gaseous Ni(Me-amd)2⁻, doublet, anion of: bis(N,N'-dimethylacetamidinato)nickel by ωB97X-D3(BJ) => min. Ni-N distance (centre to ligand) 1.988 Å, max. central atom-ligand distance d(Ni-N) 2.390 Å, narrowest N–Ni–N angle 61 deg, largest nitrogen–nickel–nitrogen bond angle 180 deg